How well do first-principles methods describe BZT (Ba3ZnTa2O9)?

Lattice constant c. Calculations give 7.123 Å with r2SCAN. Measurements give 7.093 Å (perovskite, hexagonal cell, ceramic, sintered 1650 C, 2 h), 7.091 Å (hexagonal ordered perovskite, ceramic, sintered 1350 C for 2 h) and 7.108 Å (perovskite, hexagonal cell, ceramic, sintered 1350 C, 120 h).

Static dielectric constant. Calculations give 33.6 with r2SCANh and 35.3 with r2SCAN. In the lab it is 29.6 (hexagonal ordered perovskite, ceramic, at 12 GHz, sintered 1350 C for 2 h, density 7.75 g/cm3).

Lattice constant a. Calculations give 5.79 Å with r2SCAN. In the lab it is 5.779 Å (perovskite, hexagonal cell, ceramic, sintered 1350 C, 120 h) and 5.787 Å (hexagonal ordered perovskite, ceramic, sintered 1550 C for 2 h).